Compound  Space group  Method  Wavelength (dip in reflectance) [nm]  Reflectance (dip in reflectance) [%]
double perovskite Ba2ZnOsO6  -  DFT (r2SCAN)  390  21
Sc2WRh5B2  P4/mbm, tetragonal  DFT (r2SCAN)  570  44